DFT results

crystal, symmetry, system, method, result
trigonal H2S2Sr, P-3m1, "2D sheet, 4L", DFT-LDA, orientationally averaged effective hole mass (harmonic average) 0.763 m₀
tetragonal Cu2La3 (101) surface, I4/mmm, d_slab = 3.6 Å, GGA-PBEsol, vacuum work function 2.7 eV
orthorhombic Al3AuHfNiPtZr2, Imm2, -, HSEsol, electronic DOS in a window of about ±0.4 eV centered on the Fermi energy 0.390 states/eV per atom; formation energy referenced to the Amm2 phases of HfZr2Pt2NiAl3 and HfZr2Au2NiAl3 13.06 meV per atom
triclinic Co5Fe4HfZr2, P1, -, GGA-PBEsol, volume 13 Å^3/atom